Computed values

WSi2 (I4/mmm), Os migration by the interstitial mechanism by r2SCAN → magnetic moment of Os (at the transition state) 0 μB, relaxation volume (at the transition state) 25.4 Å³, shortest Os-Si distance (at the transition state) 2.41 Å, shortest Os-W distance (at the transition state) 2.68 Å